Simulation summary

Formula  System  Functional  Remark  Bond length Zn-O [Å]  Bond length Zn-F [Å]  Bond length Zn-C (to the adsorbate) [Å]
fluorinated wurtzite ZnO(10-10) (F coverage 11.9 nm⁻²)  surface Zn atom (bonded to O and F, and to C of the adsorbate; 0.1 Å below the adsorbate-free surface's top heavy atom) beside reacted InMe3 (split into C2H6In (on F and O) and CH3 (on Zn)), coverage 0.75 per nm²  r2SCAN+rVV10  the surface is metastable, as it has a lower form; other products may be lower  1.92  1.96  1.92